Computed values

We ran PBEsol on Cs2CuBiF6 [P4/mmm] and found that its mass density is 5.452 g/cm^3, its nearest-neighbor distance averaged over all atoms is 2.375 Å, its a-axis length is 4.464 Å, its unit-cell parameter c is 9.970 Å and its average of the 4 shortest interatomic distances from the Cs site is 2.958 Å.

We ran r²SCAN on CsAlSiO4 [P63] and found that its mass density is 3.681 g/cm^3, its nearest-neighbor distance averaged over all atoms is 1.857 Å, its a-axis length is 5.455 Å, its unit-cell parameter c is 8.820 Å and its average of the 9 shortest interatomic distances from the Cs site is 3.255 Å.

When Cd2SeTe [P3m1] is calculated with PBE, the mass density is 5.416 g/cm^3, the nearest-neighbor distance averaged over all atoms is 2.734 Å, the a-axis length is 4.536 Å, the unit-cell parameter c is 7.424 Å and the shortest interatomic distance involving Cd is 2.686 Å.

We ran PBEsol on Sr2HfZrO6 [Pmm2] and found that its mass density is 6.427 g/cm^3, its nearest-neighbor distance averaged over all atoms is 2.166 Å, its a-axis length is 4.105 Å, its b-axis length is 8.216 Å, its unit-cell parameter c is 4.144 Å and its average of the 6 shortest interatomic distances from the Zr site is 2.068 Å.